Q: What does ωB97M-V//ωB97X-D3(BJ) give for electron-impact ion-pair formation from gas-phase H2NCH2CH2NH2 yielding rearranged NH2CH2CH2⁺ and the NH2⁻ anion (parent molecule: ethylenediamine) (remark: not checked against measurements)?
A: The thermodynamic threshold (T = 0 K) is 8.17 eV.

Q: What does r2SCAN-D4//ωB97X-D3(BJ) give for the gas-phase ion-pair formation e⁻ + SnFI → SnI⁺ + F⁻ + e⁻ (remark: not checked against measurements)?
A: The thermodynamic threshold (T = 0 K) is 8.76 eV.

Task: estimate the B2GP-PLYP-D3(BJ)//ωB97X-D3(BJ) result for the gas-phase ion-pair dissociation e⁻ + FeCl2(CO)3 → FeCl(CO)3⁺ + Cl⁻ + e⁻ (remark: not checked against measurements; a ground state's spin is unsure).
Answer: thermodynamic threshold (T = 0 K) 6.91 eV

Q: What does CCSD(T)//ωB97X-D3(BJ) give for the gas-phase dissociative electron attachment e⁻ + HNEt2 → CH3CH2NHCH2 + CH3⁻ (parent molecule: diethylamine) (remark: not checked against measurements)?
A: The thermodynamic threshold (T = 0 K) is 3.42 eV.

Q: What does PBE0-D3(BJ)//ωB97X-D3(BJ) give for the gas-phase dissociative ionization e⁻ + IrH(chd) → Ir(chd)⁺ + H + 2 e⁻ (chd: 1,3-cyclohexadiene) (remark: not checked against measurements)?
A: The thermodynamic threshold (T = 0 K) is 9.72 eV.

Q: What does r2SCAN-D4//ωB97X-D3(BJ) give for the electron-induced dipolar dissociation of gaseous BH(OH)2 into BH(OH)⁺ and OH⁻ (remark: not checked against measurements)?
A: The thermodynamic threshold (T = 0 K) is 11.67 eV.

Q: What does ωB97M-V//ωB97X-D3(BJ) give for the SBr2⁺ + O + 2e⁻ channel in electron ionization of gaseous SOBr2 (remark: not checked against measurements)?
A: The thermodynamic threshold (T = 0 K) is 13.29 eV.

Task: estimate the PBE0-D3(BJ)//ωB97X-D3(BJ) result for the gas-phase ion-pair formation e⁻ + AlMe3(NCMe) → AlMe3⁻ + MeCN⁺ + e⁻ (NCMe: acetonitrile) (remark: not checked against measurements).
Answer: thermodynamic threshold (T = 0 K) 12.52 eV

Q: What does r2SCAN-D4//ωB97X-D3(BJ) give for the gas-phase dissociative ionization e⁻ + SiH2(SH) → SiH(SH)⁺ + H + 2 e⁻ (remark: not checked against measurements)?
A: The thermodynamic threshold (T = 0 K) is 11.08 eV.

Q: What does PBE0-D3(BJ)//ωB97X-D3(BJ) give for the electron-induced dipolar dissociation of gaseous SiF(OH)2 into SiF(OH)⁺ and OH⁻ (remark: not checked against measurements)?
A: The thermodynamic threshold (T = 0 K) is 11.59 eV.

Task: estimate the B2GP-PLYP-D3(BJ)//ωB97X-D3(BJ) result for the gas-phase DEA pathway from MoF2(NH2) to the fragment anion NH2⁻ and its neutral counterpart MoF2 (remark: not checked against measurements).
Answer: thermodynamic threshold (T = 0 K) 3.13 eV

Q: What does B2GP-PLYP-D3(BJ)//ωB97X-D3(BJ) give for the TiBr⁺ + O + 2e⁻ channel in electron ionization of gaseous TiOBr (remark: not checked against measurements)?
A: The thermodynamic threshold (T = 0 K) is 14.13 eV.

Q: What does r2SCAN-D4//ωB97X-D3(BJ) give for the gas-phase dissociative ionization e⁻ + GeEtCl2 → GeCl2 + C2H5⁺ + 2 e⁻ (remark: not checked against measurements)?
A: The thermodynamic threshold (T = 0 K) is 9.41 eV.

Q: What does B2GP-PLYP-D3(BJ)//ωB97X-D3(BJ) give for the gas-phase ion-pair formation e⁻ + 1,3-C4F6 → CF2CFCCF2⁺ + F⁻ + e⁻ (parent molecule: hexafluoro-1,3-butadiene) (remark: not checked against measurements)?
A: The thermodynamic threshold (T = 0 K) is 9.52 eV.

Q: What does PBE0-D3(BJ)//ωB97X-D3(BJ) give for the gas-phase dissociative electron attachment e⁻ + HfMeF → HfMe⁻ + F (remark: not checked against measurements; the spin-orbit correction may lower a closed shell slightly too much)?
A: The thermodynamic threshold (T = 0 K) is 6.47 eV.

Task: estimate the PBE0-D3(BJ)//ωB97X-D3(BJ) result for the gas-phase dissociative ionization e⁻ + Si5H12 → Si(SiH3)3⁺ + SiH3 + 2 e⁻ (remark: not checked against measurements).
Answer: thermodynamic threshold (T = 0 K) 10.36 eV